DFT results

reaction Ru(tmm)(CO)3* → Ru(CH2C(CH)CH2)(CO)3* + H* on Ru(0001) precovered with 10.1 H per nm², 1.59 nm² cell, tmm: trimethylenemethane by harmonic transition-state theory on r2SCAN+rVV10//rev-vdW-DF2 (remark: the same calculation in rev-vdW-DF2 missed its lab check on clean surfaces' barriers; an adsorbed state may be short-lived; the search may have missed a lower arrangement of the layer; may be too fast, as any rise to the separated fragments isn't counted) -> decadic logarithm of the forward rate coefficient in s⁻¹ at 200 °C 12.0, decadic logarithm of the forward rate coefficient in s⁻¹ at 300 °C 12.2, decadic logarithm of the forward rate coefficient in s⁻¹ at 400 °C 12.4